compound; space group; method; net magnetic moment μ [μB per atom]
Ir₂ScAgO₆; #65; r²SCAN; 0.00